Computed values

uncovered Cu(111) compared with a SiOCH surrogate, methylated amorphous SiO2 carrying 2.8 Si-bound CH3 and 1.4 OH per nm², initial uptake of Co(CO)3(NO) with no inhibitor, precursor at 10 Pa
functional: transition-state theory on r2SCAN+rVV10 (no better than guessing on published processes)
remark: this method missed its lab check on sticking probabilities; first steps on ideal surfaces, not a film's selectivity; one patch of a glass that a learned potential made; the slab may have a lower form; this approach missed its lab check on selectivity
log10 of the relative uptake rate on Cu(111) versus SiOCH at 150 °C: 16.6
log10 of the relative uptake rate on Cu(111) versus SiOCH at 250 °C: 13.4